DFT results

We ran DFT (r2SCAN) on CuPd32Fe31 (No. 139) and found that its B_0 is 177 GPa. We ran DFT (r2SCAN) on Ca2GaPbN (P21/m) and found that its G-modulus is 30 GPa and its elastic modulus is 76 GPa. When Ge2BP (I-42d) is calculated with hybrid DFT (HSE06), the calculated bandgap is 1.01 eV. When a (11-20) slab of ZrTe (No. 187) is calculated with DFT (r2SCAN), the surface energy is 1.10 J m⁻². When La4Ba3O9 (No. 146) is calculated with a fit to the RPA's screening (on r²SCAN's bands), the inverse screening length is 1.33 Å⁻¹. When CaLiSb (No. 216) is calculated with r²SCAN+rVV10, the formation energy is -0.94 eV per atom. When BeZnGe2N4 (No. 82) is calculated with hybrid DFT (HSE06), the formation energy is -0.42 eV per atom. We ran DFT (r2SCAN) on the (11-21) surface of Sm2RhGe3 (P63/mmc) and found that its work function φ is 3.80 eV.